First-principles data

Within DFT-LDA, LiLa2RuO6 (P21/c) is found to have a reflectivity at 58.4 nm (TDDFT) of 8.2 %, a reflectivity at 30.4 nm (TDDFT) of 1.77 %, a 1/α at 58.4 nm (TDDFT) of 7.5 nm and a 1/α at 30.4 nm (TDDFT) of 18.1 nm.
epsilon-FeSi (P213) was studied in r²SCAN, where its reflectivity at 58.4 nm (TDDFT) equals 39.2 %, its reflectivity at 30.4 nm (TDDFT) equals 0.69 %, its 1/α at 58.4 nm (TDDFT) equals 7.8 nm and its 1/α at 30.4 nm (TDDFT) equals 30.0 nm.
Within r²SCAN, NbO(AsO4) (P4/nmm) is found to have a reflectivity at 58.4 nm (TDDFT) of 7.2 %, a reflectivity at 30.4 nm (TDDFT) of 1.01 %, a 1/α at 58.4 nm (TDDFT) of 9.0 nm and a 1/α at 30.4 nm (TDDFT) of 13.2 nm.
Within DFT-LDA, Ba2CaIrO6 (Fm-3m) is found to have a reflectivity at 58.4 nm (TDDFT) of 17.5 %, a reflectivity at 30.4 nm (TDDFT) of 1.75 %, a 1/α at 58.4 nm (TDDFT) of 4.7 nm and a 1/α at 30.4 nm (TDDFT) of 19.3 nm.
GdTe2 (Immm) was studied in r²SCAN, where its reflectivity at 58.4 nm (TDDFT) equals 1.58 %, its reflectivity at 30.4 nm (TDDFT) equals 0.26 %, its 1/α at 58.4 nm (TDDFT) equals 54.2 nm and its 1/α at 30.4 nm (TDDFT) equals 32.4 nm.
Y4C2Cl5 (Immm) was studied in r²SCAN, where its reflectivity at 58.4 nm (TDDFT) equals 7.4 %, its reflectivity at 30.4 nm (TDDFT) equals 1.45 %, its 1/α at 58.4 nm (TDDFT) equals 11.5 nm and its 1/α at 30.4 nm (TDDFT) equals 24.7 nm.
MAB phase Mn2AlB2 was studied in DFT-LDA, where its reflectivity at 58.4 nm (TDDFT) equals 25.0 %, its reflectivity at 30.4 nm (TDDFT) equals 0.66 %, its 1/α at 58.4 nm (TDDFT) equals 9.3 nm and its 1/α at 30.4 nm (TDDFT) equals 30.0 nm.
Ce4C2Cl5 (Immm) was studied in r²SCAN, where its reflectivity at 58.4 nm (TDDFT) equals 7.4 %, its reflectivity at 30.4 nm (TDDFT) equals 0.94 %, its 1/α at 58.4 nm (TDDFT) equals 8.6 nm and its 1/α at 30.4 nm (TDDFT) equals 43.3 nm.
MnFeAl2 (P4/mmm) was studied in r²SCAN, where its reflectivity at 58.4 nm (TDDFT) equals 7.1 %, its reflectivity at 30.4 nm (TDDFT) equals 0.21 %, its 1/α at 58.4 nm (TDDFT) equals 19.7 nm and its 1/α at 30.4 nm (TDDFT) equals 46.2 nm.
Within DFT-LDA, MgV4S8 (F-43m) is found to have a reflectivity at 58.4 nm (TDDFT) of 17.0 %, a reflectivity at 30.4 nm (TDDFT) of 0.09 %, a 1/α at 58.4 nm (TDDFT) of 12.0 nm and a 1/α at 30.4 nm (TDDFT) of 67.2 nm.
Within r²SCAN, CuFe2V3O12 (P-1) is found to have a reflectivity at 58.4 nm (TDDFT) of 4.9 %, a reflectivity at 30.4 nm (TDDFT) of 0.58 %, a 1/α at 58.4 nm (TDDFT) of 10.7 nm and a 1/α at 30.4 nm (TDDFT) of 18.0 nm.
Within r²SCAN, CaCuSi2 (Cmcm) is found to have a reflectivity at 58.4 nm (TDDFT) of 2.2 %, a reflectivity at 30.4 nm (TDDFT) of 0.91 %, a 1/α at 58.4 nm (TDDFT) of 36.0 nm, a 1/α at 30.4 nm (TDDFT) of 24.9 nm and a 1/e absorption depth at 30.4 nm normalised to that at 58.4 nm of 0.69.